Calculated properties

uncovered TiN(100) vs. amorphous Si$_3$N$_4$ functionalized with NH$_2$ at 4.3/nm² and NH at 4.3/nm², initial uptake of RuO4 after the inhibitor acetylacetone (enol) (100 Pa; a full layer wherever it stays), precursor at 10 Pa by transition-state theory on r2SCAN+rVV10 (no better than guessing on published processes) (remark: this method missed its lab check on sticking probabilities; first steps on ideal surfaces, not a film's selectivity; one patch of a glass that a learned potential made; the limits are for a further step that takes 1 s or no time; the slab has a lower form; this approach missed its lab check on selectivity; uptake on TiN(100) is rough) => lower limit of the base-10 logarithm of the rate of uptake on TiN(100) relative to that on Si$_3$N$_4$ at 150 °C 7.5, lower limit of the base-10 logarithm of the rate of uptake on TiN(100) relative to that on Si$_3$N$_4$ at 250 °C 6.9, lower limit of the base-10 logarithm of the rate of uptake on TiN(100) relative to that on Si$_3$N$_4$ at 350 °C 6.4, upper estimate of the log10 relative uptake rate, TiN (100) versus Si$_3$N$_4$, at 150 °C 10.4, upper estimate of the log10 relative uptake rate, TiN (100) versus Si$_3$N$_4$, at 250 °C 9.2, upper estimate of the log10 relative uptake rate, TiN (100) versus Si$_3$N$_4$, at 350 °C 8.4